First-principles data

CoGa8Ni3Sr4 (Cm) by SG4 → average DOS within approximately ±0.4 eV of the Fermi level 0.569 states/eV per atom
Au3GeS4 (Pmn21) by PBEsol → average DOS within approximately ±0.4 eV of the Fermi level 0.467 states/eV per atom
FeSi5 (I4/mcm), in the unit cell of FeGa5 by PBEsol → average DOS within approximately ±0.4 eV of the Fermi level 0.593 states/eV per atom, spin polarisation near the Fermi level 6.24 %, elastic stiffness constant C11 6.78 GPa, elastic stiffness constant C12 -62.90 GPa, elastic stiffness constant C13 0.15 GPa, elastic stiffness constant C33 152.4 GPa
Sc3TeS2 (P-3m1), -2.25% biaxial strain in the (0001) plane by r2SCAN+D3(BJ) → average DOS within approximately ±0.4 eV of the Fermi level 0.535 states/eV per atom, strain energy per atom 9.433 meV/atom, half-trace of the in-plane stress tensor (compression negative) -3.045 GPa
Cu2FeNi9 (P4/mmm) by SOGGA → average DOS within approximately ±0.4 eV of the Fermi level 1.184 states/eV per atom, spin polarisation near the Fermi level -51.63 %, largest atomic spin magnetic moment 2.756 Bohr magnetons
AsW (Cmcm) by HSE06 → average DOS within approximately ±0.4 eV of the Fermi level 0.395 states/eV per atom
Al5PbRu6 (Cmmm) by mBEEF → average DOS within approximately ±0.4 eV of the Fermi level 0.709 states/eV per atom
Rh6SnPb (Cm) by HSE06 → average DOS within approximately ±0.4 eV of the Fermi level 0.757 states/eV per atom